crystal; space group; case; theory; remark; result
Al4GaB7P12; Cm; close dopant pair; optB86b-vdW; doubtful: it includes the strain energy of another functional's geometry; pair association energy (negative favors association) -0.457 eV
InPbClI2; Cmcm; two-dimensional structure, 2 ML; rVV10; -; ionization potential 5.55 eV
ScInS2; R-3m; (11-20)-oriented surface, 3.7 Å slab; GGA-PBEsol; -; E_surf 0.51 J/m²
PdCuAl2; Fm-3m; (110)-oriented surface, 10.6 Å slab; r2SCAN+SOC; -; calculated energy band gap 0.00 eV